Computed values

crystal & space group & system & method & result & experimental value \\
\hline
InAlB$_{2}$N$_{4}$ & No. 6 & -2.25% uniaxial strain along [001] & DFT-PBEsol & calculated min. direct gap 2.293 eV & - \\
RbGaO$_{2}$ & No. 122 & - & evGW0@PBEsol & calculated min. direct gap 5.514 eV & - \\
Ga$_{2}$AlP$_{2}$As & No. 44 & +2% biaxial strain in the (010) plane & hybrid DFT (HSE06) & calculated min. direct gap 2.267 eV & - \\
Te$_{3}$SeO$_{8}$ & No. 5 & - & HSEsol & calculated min. direct gap 4.238 eV & - \\
SnPb$_{4}$SeTe$_{4}$ & No. 12 & +1% uniaxial strain along [001] & DFT (r2SCAN) & calculated min. direct gap 0.727 eV & - \\
In$_{2}$Al$_{2}$PAs$_{3}$ & No. 160 & +3.38% shear strain between [1-100] and [11-20] & DFT (LDA) & calculated min. direct gap 0.645 eV & - \\
B$_{4}$CO$_{4}$ & No. 82 & at 2.5 GPa & DFT (LDA) & calculated min. direct gap 5.622 eV & - \\
Y$_{6}$WO$_{12}$ & No. 148 & +1.2% uniaxial strain along [0001] & DD-RSH-CAM & calculated min. direct gap 6.107 eV & - \\
Li$_{2}$TlAsI$_{6}$ & No. 148 & +2% uniaxial strain along [0001] & hybrid DFT (HSE06) & calculated min. direct gap 2.776 eV & - \\
HfZr$_{2}$SiC$_{4}$ & No. 156 & +1.5% biaxial strain in the (11-20) plane, other dimensions held & DD-r2SCANH & calculated min. direct gap 1.653 eV & - \\
Rb2Li2SSe & P4mm & on the lattice of K2Li2SSe & hybrid DFT (HSE06) & calculated min. direct gap 4.040 eV & - \\
Lu$_{3}$CuO$_{6}$ & No. 2 & +1% uniaxial strain along [100] & hybrid DFT (HSE06) & calculated min. direct gap 2.463 eV; strain energy per atom 0.692 meV atom⁻¹; longitudinal stress in uniaxial tension (+) or compression (−) 1.785 GPa & - \\
SnGeO4 & Pmmm & +4.5% uniaxial strain along [100], other dimensions held & DD-r2SCANH & calculated min. direct gap 2.981 eV & - \\
Li$_{2}$H$_{4}$O$_{2}$BrI & No. 25 & +0.5% uniaxial strain along [001] & DD-RSH-CAM & calculated min. direct gap 6.459 eV & - \\
Ca$_{4}$TeSeF$_{4}$ & No. 65 & +3% biaxial strain in the (001) plane & hybrid DFT (HSE06) & calculated min. direct gap 3.037 eV; strain energy per atom 10.23 meV atom⁻¹; mean biaxial stress (tension positive) 2.803 GPa & - \\
zinc(II) sulfide (ZnS) & No. 186 & - & DFT (LDA) & calculated min. direct gap 1.839 eV & ZnS (sphalerite, F-43m): band gap = 3.7 eV (0 K) \\